Calculated properties

Crystal & System & Functional & Remark & Result \\
\hline
bare Ru(0001) surface & tricarbonyl(trimethylenemethane)ruthenium adsorbed on a full inhibitor layer of acetylacetone (enol) (bound by Hacac → C5H7O2* + ½ H2; 2.5 per nm²), less one molecule per cell,, 1.57 nm² surface unit cell & transition-state theory on rev-vdW-DF2//r2SCAN+rVV10 & not checked against measurements; it binds more strongly between the inhibitors; with estimated vibrations & Arrhenius activation energy for molecular desorption (250 °C) 0.52 eV; lg(k$_{des}$/s⁻¹), molecular desorption, T = 150 °C 11.3; lg(k$_{des}$/s⁻¹), molecular desorption, T = 250 °C 12.5 \\
amorphous Al$_2$O$_3$ with 7.2 OH/nm² & FC6H4NH2 adsorbed, 1.11 nm² surface unit cell & transition-state theory on optB88-vdW//r2SCAN+rVV10 & not checked against measurements; one patch of a glass that a learned potential made; the slab has a lower form & Arrhenius activation energy for molecular desorption (250 °C) 1.38 eV; lg(k$_{des}$/s⁻¹), molecular desorption, T = 150 °C 1.9; lg(k$_{des}$/s⁻¹), molecular desorption, T = 250 °C 5.1; lg(k$_{des}$/s⁻¹), molecular desorption, T = 350 °C 7.2; lg(k$_{des}$/s⁻¹), molecular desorption, T = 450 °C 8.7 \\
methylated a-SiO$_2$ (SiOCH model) with 2.8 Si-CH$_3$ and 1.4 OH per nm² & bis(ethylcyclopentadienyl)ruthenium adsorbed on a full inhibitor layer of bis(dimethylamino)dimethylsilane (bound by SiMe2(NMe2)2 + H* → SiC4H12N* + C2H7N; 0.7 per nm²), 1.45 nm² surface unit cell & transition-state theory on rev-vdW-DF2//r2SCAN+rVV10 & not checked against measurements; one patch of a glass that a learned potential made; the slab may have a lower form; with estimated vibrations & Arrhenius activation energy for molecular desorption (250 °C) 0.59 eV; lg(k$_{des}$/s⁻¹), molecular desorption, T = 150 °C 11.2; lg(k$_{des}$/s⁻¹), molecular desorption, T = 250 °C 12.6 \\
bare W(110) surface & tetrakis(dimethylamido)hafnium adsorbed on a full inhibitor layer of trichloro(propyl)silane (bound by Si(nPr)Cl3 → SiC3H7* + 3 Cl*; 1.3 per nm²), 1.48 nm² surface unit cell & transition-state theory on r2SCAN+rVV10 & not checked against measurements; the inhibitors move aside, over an unknown barrier; with estimated vibrations & Arrhenius activation energy for molecular desorption (250 °C) 1.64 eV; log10(A$_{des}$ / s⁻¹) for molecular desorption at 250 °C 23.7; lg(k$_{des}$/s⁻¹), molecular desorption, T = 150 °C 4.1; lg(k$_{des}$/s⁻¹), molecular desorption, T = 250 °C 7.9; lg(k$_{des}$/s⁻¹), molecular desorption, T = 350 °C 10.4 \\
amorphous Si3N4 with 4.3 NH2 and 4.3 NH per nm² & bis(ethylcyclopentadienyl)ruthenium adsorbed on a full inhibitor layer of 1,2,4-triazole (bound by triazole + NH2* → C2H2N3* + NH3; 3.4 per nm²), 1.16 nm² cell & transition-state theory on ωB97M-V//r2SCAN+rVV10 & not checked against measurements; one patch of a glass that a learned potential made; the slab has a lower form; with estimated vibrations & Arrhenius activation energy for molecular desorption (250 °C) 0.90 eV; lg(k$_{des}$/s⁻¹), molecular desorption, T = 150 °C 7.5; lg(k$_{des}$/s⁻¹), molecular desorption, T = 250 °C 9.6; lg(k$_{des}$/s⁻¹), molecular desorption, T = 350 °C 11.0 \\
amorphous HfO$_2$ with 6.7 OH/nm² & tetrakis(dimethylamido)zirconium adsorbed, 1.19 nm² surface unit cell & transition-state theory on HSE06-D3(BJ)//r2SCAN+rVV10 & not checked against measurements; one patch of a glass that a learned potential made & Arrhenius activation energy for molecular desorption (250 °C) 1.08 eV; lg(k$_{des}$/s⁻¹), molecular desorption, T = 150 °C 7.0; lg(k$_{des}$/s⁻¹), molecular desorption, T = 250 °C 9.4; lg(k$_{des}$/s⁻¹), molecular desorption, T = 350 °C 11.1; lg(k$_{des}$/s⁻¹), molecular desorption, T = 450 °C 12.3 \\